Computed values

Formula, Symmetry, Functional, Spectral width of the indefinite-permittivity range [eV], Average interband ε₂ between 800 and 2500 nm
MgAuZn4, Cmcm, r2SCAN meta-GGA, 0.00, 60